Calculated properties

## KSbO3-type Ir3La3O11, dilute Co impurity
r2SCAN results
remark: it replaces Ir
enthalpy of solution at saturation: 0.29 eV
relaxation volume ΔV_rel: -5.5 Å³ per solute atom

## MAX-phase AlCr2C, dilute Co impurity
r2SCAN results
remark: it replaces Cr
enthalpy of solution at saturation: 1.16 eV
relaxation volume ΔV_rel: -1.5 Å³ per solute atom
solute magnetic moment: 1.0 μB

## Al9Ir2Ba (space group P6/mmm), dilute Sc impurity
r2SCAN results
remark: it replaces Al
enthalpy of solution at saturation: 1.80 eV
relaxation volume ΔV_rel: 11.9 Å³ per solute atom
strongest solute–vacancy binding energy among neighboring sites: 1.11 eV

## Ti5Si3 (space group P6_3/mcm), dilute Hf impurity
r2SCAN results
remark: it replaces Ti
enthalpy of solution at saturation: 0.07 eV
relaxation volume ΔV_rel: 4.1 Å³ per solute atom

## Cu3Mn (space group Pm-3m), dilute Fe impurity
r2SCAN results
remark: it replaces Cu
enthalpy of solution at saturation: 0.37 eV
relaxation volume ΔV_rel: -0.4 Å³ per solute atom
solute magnetic moment: 2.8 μB

## C54-TiSi2, dilute Pt impurity
r2SCAN results
remark: it replaces Ti
enthalpy of solution at saturation: 1.24 eV
relaxation volume ΔV_rel: -1.4 Å³ per solute atom

## In8PtCe2 (space group P4/mmm), dilute Nb impurity
r2SCAN results
remark: it replaces Pt
enthalpy of solution at saturation: 0.91 eV
relaxation volume ΔV_rel: 13.5 Å³ per solute atom
solute magnetic moment: 0.3 μB

## FeSi-type CoSi, dilute Y impurity
r2SCAN results
remark: it replaces Si
enthalpy of solution at saturation: 4.41 eV
relaxation volume ΔV_rel: 15.6 Å³ per solute atom

## Nb5Ba2O9 (space group P4/mmm), dilute Ir impurity
r2SCAN results
remark: it replaces Nb
enthalpy of solution at saturation: 3.65 eV
relaxation volume ΔV_rel: -3.5 Å³ per solute atom

## Ga3Co (space group P4_2/mnm), dilute Al impurity
r2SCAN results
remark: it replaces Ga
enthalpy of solution at saturation: 0.11 eV
relaxation volume ΔV_rel: -0.6 Å³ per solute atom

## NbAs (space group I4_1md), dilute Mn impurity
r2SCAN results
remark: it replaces Nb
enthalpy of solution at saturation: 1.16 eV
relaxation volume ΔV_rel: -0.2 Å³ per solute atom
solute magnetic moment: 3.6 μB

## Ag8Ca3 (space group Im-3m), dilute Cu impurity
r2SCAN results
remark: it replaces Ag
enthalpy of solution at saturation: 0.22 eV
relaxation volume ΔV_rel: -5.8 Å³ per solute atom

## tetragonal Ta5Si3, dilute P impurity
r2SCAN results
remark: it replaces Si
enthalpy of solution at saturation: 0.33 eV
relaxation volume ΔV_rel: -1.9 Å³ per solute atom

## Nb3B2 (space group P4/mbm), dilute Hf atom occupying a Nb lattice site
r2SCAN results
enthalpy of solution at saturation: 0.19 eV
relaxation volume ΔV_rel: 2.5 Å³ per solute atom

## rock-salt HfN, dilute F atom occupying a N lattice site
r2SCAN results
enthalpy of solution at saturation: 2.78 eV
relaxation volume ΔV_rel: 4.5 Å³ per solute atom

## Fe6TiGe6 (space group P6/mmm), dilute B atom occupying a Ge lattice site
r2SCAN results
enthalpy of solution at saturation: 2.04 eV
relaxation volume ΔV_rel: -9.6 Å³ per solute atom

## four-layer hexagonal RuBaO3, dilute Ir impurity
r2SCAN results
remark: it replaces Ru
enthalpy of solution at saturation: 0.18 eV
relaxation volume ΔV_rel: 1.9 Å³ per solute atom
solute magnetic moment: 0.2 μB

## ScGe2 (space group Cmcm), dilute C atom occupying a Ge lattice site
r2SCAN results
enthalpy of solution at saturation: 2.41 eV
relaxation volume ΔV_rel: -14.2 Å³ per solute atom

## Sn3Y5 (space group P6_3/mcm), dilute Al impurity
r2SCAN results
remark: it replaces Sn
enthalpy of solution at saturation: -0.03 eV
relaxation volume ΔV_rel: -2.5 Å³ per solute atom

## RuMg7Y3 (space group P6_3/mmc), dilute Sn impurity
r2SCAN results
remark: it replaces Mg
enthalpy of solution at saturation: 0.61 eV
relaxation volume ΔV_rel: -3.1 Å³ per solute atom

## CaPdSi (space group P21/c), dilute Zn solute
r2SCAN results
remark: it replaces Si
enthalpy of solution at saturation: 0.22 eV
relaxation volume ΔV_rel: 2.3 Å³ per solute atom

## Cu3SbSe4 (space group I-42m), dilute Fe solute
r2SCAN results
remark: it replaces Sb
enthalpy of solution at saturation: 0.12 eV
relaxation volume ΔV_rel: -18.1 Å³ per solute atom
solute magnetic moment: 3.5 μB

## D019 Co3W (space group P6_3/mmc), dilute V impurity
r2SCAN results
remark: it replaces W
enthalpy of solution at saturation: 0.07 eV
relaxation volume ΔV_rel: -2.0 Å³ per solute atom
solute magnetic moment: 0.3 μB

## Rh2SrGe2 (space group I4/mmm), dilute Ba impurity
r2SCAN results
remark: it replaces Sr
enthalpy of solution at saturation: 0.25 eV
relaxation volume ΔV_rel: 7.0 Å³ per solute atom

## WGe2 (space group I4/mmm), dilute Hf impurity
r2SCAN results
remark: it replaces W
enthalpy of solution at saturation: 0.45 eV
relaxation volume ΔV_rel: 6.9 Å³ per solute atom

## AlHf2Si2 (space group Immm), dilute Co impurity
r2SCAN results
remark: it replaces Al
enthalpy of solution at saturation: 0.21 eV
relaxation volume ΔV_rel: -6.2 Å³ per solute atom

## monoclinic Nb6C5, dilute Si impurity
r2SCAN results
remark: it replaces C
enthalpy of solution at saturation: 3.11 eV
relaxation volume ΔV_rel: 10.0 Å³ per solute atom

## D022 Al3Ti, dilute Ni impurity
r2SCAN results
remark: it replaces Ti
enthalpy of solution at saturation: 1.23 eV
relaxation volume ΔV_rel: -6.2 Å³ per solute atom

## PrAs (space group Fm-3m), dilute Mn impurity
r²SCAN+rVV10 results
remark: it replaces Pr; 4f moments left out
enthalpy of solution at saturation: 1.69 eV
relaxation volume ΔV_rel: -11.7 Å³ per solute atom
solute magnetic moment: 4.5 μB

## η-carbide-type Ni2Ti4O, dilute V impurity
r2SCAN results
remark: it replaces Ti
enthalpy of solution at saturation: -0.16 eV
relaxation volume ΔV_rel: -3.4 Å³ per solute atom
solute magnetic moment: 0.5 μB

## hexagonal V2N, dilute O atom occupying a N lattice site
r2SCAN results
enthalpy of solution at saturation: 0.49 eV
relaxation volume ΔV_rel: 0.4 Å³ per solute atom

## Ni3Si (space group Pm-3m), dilute B atom occupying a Si lattice site
r2SCAN results
enthalpy of solution at saturation: 1.63 eV
relaxation volume ΔV_rel: -3.1 Å³ per solute atom